DFT results

* wurtzite ZnTe, Nb(Zn) defect, 1 in every 18 substituted: M08-SO net magnetic moment of the simulation cell (spin only) 3 μB, maximum spin magnetic moment on a single atom 1.950 μB